Computed values

BHf6SiSn (P-6), on the lattice of Ti6BSnSi / GGA-PBEsol / mean nearest-neighbour distance 2.506 Å / mean first-shell distance ⟨R⟩ for the Hf site 2.764 Å
BaCaTi2O6 (P4/mmm), +2.25% shear strain between [110] and [001] / GGA-PBEsol / mean nearest-neighbour distance 2.084 Å / distance from oxygen to the closest atom in its first coordination shell 1.893 Å / distance from oxygen to the furthest atom in its first coordination sphere 2.017 Å
Rb2S3 (Cmc21), on the lattice of Cs2S3 / GGA-PBEsol / mean nearest-neighbour distance 2.582 Å / mean first-shell distance ⟨R⟩ for the Rb site 3.530 Å
Al2CoNi (Cmcm), +2% biaxial strain in the (001) plane, other dimensions held / GGA-PBE / mean nearest-neighbour distance 2.504 Å / distance from aluminum to the closest atom in its first coordination shell 2.501 Å / distance from aluminum to the furthest atom in its first coordination sphere 2.930 Å
O5SnW (Pm), +1.8% shear strain between [100] and [010] / GGA-PBE (remark: doubtful: the cells may differ in a second way, such as a distortion that only some of them made, so their differences needn't come from the stated change) / mean nearest-neighbour distance 1.898 Å
HfN3NbTa (Imm2), +3.6% uniaxial strain along [001], other dimensions held / GGA-PBE / mean nearest-neighbour distance 2.215 Å / distance from nitrogen to the closest atom in its first coordination shell 2.192 Å / distance from nitrogen to the furthest atom in its first coordination sphere 2.478 Å
manganese silicon nitride (Pna2_1), +4.5% shear strain between [100] and [001] / GGA-PBE / mean nearest-neighbour distance 1.835 Å / distance from manganese to the closest atom in its first coordination shell 2.069 Å / distance from manganese to the furthest atom in its first coordination sphere 2.119 Å
MoS2Se2Ta (P3m1), on the lattice of MoReS2Se2 / PBE+D3(BJ) / mean nearest-neighbour distance 2.455 Å / avg. NN distance at the Ta site (6 neighbors) 2.496 Å
La10Ge3Si3 (P-62m), on the lattice of Y10Ge3Si3 / GGA-PBE / mean nearest-neighbour distance 2.945 Å / mean first-shell distance ⟨R⟩ for the La site 3.249 Å
GeN4Sn2 (P2_1/m), +3.6% shear strain between [100] and [010] / GGA-PBEsol / mean nearest-neighbour distance 1.923 Å / distance from nitrogen to the closest atom in its first coordination shell 1.834 Å / distance from nitrogen to the furthest atom in its first coordination sphere 2.062 Å
AlAs4B4Sb (Cm), +4.5% shear strain between [010] and [001] / GGA-PBE / mean nearest-neighbour distance 2.137 Å / distance from boron to the closest atom in its first coordination shell 2.083 Å / distance from boron to the furthest atom in its first coordination sphere 2.304 Å
ordered Sn0.5Ge0.5N (Ima2), -2.25% biaxial strain in the (001) plane, other dimensions held / r²SCAN / mean nearest-neighbour distance 1.940 Å / distance from germanium to the closest atom in its first coordination shell 1.824 Å / distance from germanium to the furthest atom in its first coordination sphere 1.879 Å
tungsten disulfide, sheet, +2% biaxial strain in its plane / GGA-PBEsol / mean nearest-neighbour distance 2.417 Å / vertical distance between the top and bottom atoms 3.441 Å / distance from tungsten to the closest atom in its first coordination shell 2.392 Å / distance from tungsten to the furthest atom in its first coordination sphere 2.787 Å
delafossite CoO2Pd (R-3m), -1.5% uniaxial strain along [11-20], other dimensions held / GGA-PBEsol / mean nearest-neighbour distance 1.900 Å / distance from oxygen to the closest atom in its first coordination shell 1.874 Å / distance from oxygen to the furthest atom in its first coordination sphere 1.976 Å
GeNi3PtSi3 (Pm), +2% uniaxial strain along [100], other dimensions held / r²SCAN / mean nearest-neighbour distance 2.317 Å / distance from nickel to the closest atom in its first coordination shell 2.251 Å / distance from nickel to the furthest atom in its first coordination sphere 2.859 Å
IrPtSi2 (Pmn21), +3% shear strain between [010] and [100] / GGA-PBEsol / mean nearest-neighbour distance 2.398 Å / distance from platinum to the closest atom in its first coordination shell 2.401 Å / distance from platinum to the furthest atom in its first coordination sphere 2.983 Å
Cl6CsKTe (F-43m), +4.5% biaxial strain in the (111) plane, other dimensions held / GGA-PBE / mean nearest-neighbour distance 2.796 Å / distance from cesium to the closest atom in its first coordination shell 3.776 Å / distance from cesium to the furthest atom in its first coordination sphere 3.907 Å
HfP4W2Zr (Pmm2), -2.25% biaxial strain in the (010) plane, other dimensions held / r²SCAN / mean nearest-neighbour distance 2.469 Å / distance from tungsten to the closest atom in its first coordination shell 2.408 Å / distance from tungsten to the furthest atom in its first coordination sphere 2.506 Å
CoBi2Te4, sheet / GGA-PBEsol / mean nearest-neighbour distance 2.847 Å / vertical distance between the top and bottom atoms 10.68 Å / length of lattice vector a 4.089 Å / avg. NN distance at the Co site (6 neighbors) 2.653 Å
Br2ClTl3 (P-6m2), +2.4% biaxial strain in the (0001) plane, other dimensions held / GGA-PBE / mean nearest-neighbour distance 3.380 Å / distance from chlorine to the closest atom in its first coordination shell 3.333 Å / distance from chlorine to the furthest atom in its first coordination sphere 3.333 Å
B3Cr2W (Amm2), +2% biaxial strain in the (001) plane, other dimensions held / GGA-PBEsol / mean nearest-neighbour distance 2.018 Å / distance from boron to the closest atom in its first coordination shell 1.771 Å / distance from boron to the furthest atom in its first coordination sphere 1.857 Å
MgPb (P4/mmm), +3.6% biaxial strain in the (001) plane, other dimensions held / GGA-PBE / mean nearest-neighbour distance 3.328 Å / distance from lead to the closest atom in its first coordination shell 3.328 Å / distance from lead to the furthest atom in its first coordination sphere 3.872 Å
Ca2CdGeO5 (Pmm2), +1.5% shear strain between [100] and [001] / GGA-PBE / mean nearest-neighbour distance 1.992 Å / distance from cadmium to the closest atom in its first coordination shell 2.103 Å / distance from cadmium to the furthest atom in its first coordination sphere 2.163 Å
Al2As8Ga3In3 (P3m1), +2.4% biaxial strain in the (0001) plane, other dimensions held / GGA-PBE / mean nearest-neighbour distance 2.562 Å / distance from gallium to the closest atom in its first coordination shell 2.525 Å / distance from gallium to the furthest atom in its first coordination sphere 2.592 Å
BrCd2IP2Sn2, sheet, on the lattice of Sn2Ge2P2IBr / GGA-PBEsol / mean nearest-neighbour distance 2.640 Å / vertical distance between the top and bottom atoms 10.10 Å / avg. NN distance at the Cd site (3 neighbors) 2.510 Å
BiSb3Se2Te3S (Cm), +2.4% shear strain between [010] and [100] / PBE+D3(BJ) / mean nearest-neighbour distance 2.864 Å / distance from selenium to the closest atom in its first coordination shell 2.750 Å / distance from selenium to the furthest atom in its first coordination sphere 2.891 Å
Ca2O6SnTi (P4/mmm), on the lattice of Pb2TiSnO6 / GGA-PBE / mean nearest-neighbour distance 2.148 Å / avg. NN distance at the Ca site (12 neighbors) 2.863 Å
selenium (P3_121), +4.5% shear strain between [11-20] and [1-100] / PBE+D3(BJ) / mean nearest-neighbour distance 2.440 Å / distance from selenium to the closest atom in its first coordination shell 2.437 Å / distance from selenium to the furthest atom in its first coordination sphere 2.451 Å
Ge2PdPt3Si2 (Pm), +1.5% biaxial strain in the (010) plane, other dimensions held / r²SCAN / mean nearest-neighbour distance 2.457 Å / distance from platinum to the closest atom in its first coordination shell 2.400 Å / distance from platinum to the furthest atom in its first coordination sphere 3.177 Å
manganese bromide, sheet, on the lattice of FeBr2 / GGA-PBEsol / mean nearest-neighbour distance 2.629 Å / vertical distance between the top and bottom atoms 3.168 Å / avg. NN distance at the Mn site (6 neighbors) 2.629 Å
Ba3NNa (P6_3/mmc), +3% shear strain between [0001] and [1-100] / r²SCAN / mean nearest-neighbour distance 3.029 Å
GaP (P63mc), on the lattice of InP / GGA-PBE / mean nearest-neighbour distance 2.577 Å / avg. NN distance at the Ga site (4 neighbors) 2.580 Å